r²SCAN predicts that HfNb4Sb4 (I4/m, no. 87) has a states at the Fermi level of 0.43 per eV per atom.
r2SCAN shifted to the HSE06 gap gives AgGa5Se8 (C2, no. 5) a calculated onset above band gap of 0.56 eV, an onset of direct absorption at 10 per μm of 2.86 eV, a direct absorption at 589 nm of 1.3 per μm and an efficiency of an ideal solar cell 0.5 μm thick by direct absorption of 21.1 %.
r²SCAN gives BaMg3Pd2 (Cmcm, no. 63) a mean Bader basin volume (Ba) of 31.4 Å³, a mean Bader basin volume (Mg) of 10.5 Å³ and a mean Bader basin volume (Pd) of 38.8 Å³.
r²SCAN predicts that Ag5ScSe4 (C2/m, no. 12) has a colour CIELAB (L*) of 68, a colour CIELAB (a*) of -1, a colour CIELAB (b*) of 3 and a colour CIELAB (C*) of 3.
r²SCAN predicts that Ca2Cu15Ag2 (R-3m, no. 166) has an electrons per atom (filled shells, Cu 3d) of 9.8, a band centre from the Fermi level (filled shells, Cu 3d) of -3.00 eV, an electrons per atom (filled shells, Ag 4d) of 9.9 and a band centre from the Fermi level (filled shells, Ag 4d) of -5.41 eV.
r2SCAN+rVV10 shifted to the HSE06 gap predicts that NpOCl2 (Immm, no. 71) has a refractive index at 589 nm (along a) of 2.03, a refractive index at 589 nm (along b) of 1.96 and a refractive index at 589 nm (along c) of 1.83.
r²SCAN predicts that BaPd2Sn2 (C2/m, no. 12) has an interband ε2 (3 eV) of 7.0 and an interband ε2 (5 eV) of 6.9.
r2SCAN shifted to the HSE06 gap predicts that Cd3(BO3)2 (cadmium orthoborate) (P-1, no. 2) has a refractive index at long wavelengths of 1.80, an electronic permittivity of 3.24, a refractive index at 589 nm of 1.83, a birefringence at long wavelengths of 0.083, a birefringence at 589 nm of 0.091 and a Abbe number of 40.
HSE06 gives KPuGeO5 (C2/c, no. 15) a calculated least direct gap of 2.30 eV.
r²SCAN predicts that Sc8Co2In (C2/m, no. 12) has a mean Bader charge (Sc) of 1.14 e, a mean Bader charge (Co) of -3.25 e and a mean Bader charge (In) of -2.61 e.
r2SCAN+rVV10 gives C4H2N5O6Rb (Pc, no. 7) an electron density of states mass of 31 m_e, an effective density of conduction states at 300 K of 4.4e+21 per cm³, a distance to the next conduction band of 0.00 eV, a hole mass of 14 m_e, a hole density of states mass of 9.4 m_e and an effective density of valence states at 300 K of 7.2e+20 per cm³.
r2SCAN+rVV10 gives Ba3EuI8 (I4/mmm, no. 139) a nearest neighbours (Eu–I) of 3.46 Å and a nearest neighbours (Ba–I) of 3.56 Å.
r2SCAN+rVV10 predicts that BaGdI4 (C2/c, no. 15) has a nearest neighbours (Gd–I) of 3.25 Å and a nearest neighbours (Ba–I) of 3.48 Å.
r²SCAN gives CaNi2Al4 (Pnma) a resistivity times mean free path along worst axis of 46.1 ×10⁻¹⁶ Ω m².
r²SCAN gives CoNi4Zn3 (P4/mmm, no. 123) a plasma frequency of 4.53 eV, a rms Fermi velocity of 4.44 ×10⁵ m/s, a resistivity times mean free path of 11.6 ×10⁻¹⁶ Ω m², a lowest plasma frequency of 3.62 eV, a highest plasma frequency of 4.93 eV and a resistivity times mean free path along best axis of 9.50 ×10⁻¹⁶ Ω m².
r2SCAN+U predicts that Ba2FeReO6 (I4/mmm) has a resistivity times mean free path along worst axis of 52.8 ×10⁻¹⁶ Ω m² and a spin polarisation of current of -100 %.